DFT results

r²SCAN+rVV10 predicts that ZnIn2Te3Se in P1 has a V/N of 31.8 Å^3/atom. r²SCAN+rVV10 gives CsCu2ICl2 in P21/m a V/N of 27.5 Å^3/atom.